Formula & Symmetry & System & Theory & Defect luminescence FWHM at 300 K [eV] & Huang-Rhys factor of the defect \\
\hline
PNF$_2$ & Cmc2$_1$ & Fe incorporated on the P sublattice & the study of a defect (r²SCAN+rVV10, along one configuration coordinate) & 0.72 & 7.3 \\
magnesium boride MgB$_7$ & Imma & Mo incorporated on the B sublattice & the study of a defect (r²SCAN, along one configuration coordinate) & 0.29 & 3.6 \\
h-BN & P63/mmc & Fe on B's site & the study of a defect (r²SCAN+rVV10, along one configuration coordinate) & 0.55 & 4.9 \\
cadmium zinc selenide CdZn$_2$Se$_3$ & Cc & Sn incorporated on the Se sublattice & the study of a defect (r²SCAN+rVV10, along one configuration coordinate) & 0.38 & 27.5 \\
Ge$_4$SeS$_3$ & P$\bar{1}$ & Ag incorporated on the Ge sublattice & the study of a defect (r²SCAN+rVV10, along one configuration coordinate) & 0.33 & 24.0 \\
yttrium aluminum nitride YAl$_7$N$_8$ & Cm & Mn incorporated on the Al sublattice & the study of a defect (r²SCAN, along one configuration coordinate) & 0.55 & 10.2 \\
Ge3N4 & P31c & Cr on Ge's site & the study of a defect (r²SCAN, along one configuration coordinate) & 0.58 & 6.4 \\
gallium aluminum nitride GaAl$_3$N$_4$ & Pm & Pd incorporated on the Ga sublattice & the study of a defect (r²SCAN, along one configuration coordinate) & 0.47 & 6.3 \\
magnesium zinc tin arsenide MgZnSn$_2$As$_4$ & I$\bar{4}$ & Rh incorporated on the Sn sublattice & the study of a defect (r²SCAN+rVV10, along one configuration coordinate) & 0.21 & 8.2 \\
ZnInGaO4 & R3m & Hg on Ga's site & the study of a defect (r²SCAN, along one configuration coordinate) & 0.50 & 11.2 \\
Ag2Ga2Se3S & C2 & Pd on Ga's site & the study of a defect (r²SCAN, along one configuration coordinate) & 0.30 & 21.8 \\
zinc-blende AlP & F$\bar{4}$3m & Cr incorporated on the Al sublattice & the study of a defect (r²SCAN, along one configuration coordinate) & 0.31 & 6.7 \\
Cu$_2$GeO$_3$ & Cc & Al incorporated on the Ge sublattice & the study of a defect (r²SCAN, along one configuration coordinate) & 0.28 & 4.6 \\
orthorhombic Bi2Se3 & Pnma & Ge on Bi's site & the study of a defect (r²SCAN+rVV10, along one configuration coordinate) & 0.25 & 10.9 \\
wolframite-type ScTaO$_4$ & - & vanadium incorporated on the Sc sublattice & the study of a defect (r²SCAN, along one configuration coordinate) & 0.69 & 13.2 \\
lithium tantalum niobium oxide Li$_4$TaNb$_3$O$_{12}$ & R3 & Ru incorporated on the Nb sublattice & the study of a defect (r²SCAN, along one configuration coordinate) & 0.62 & 9.0 \\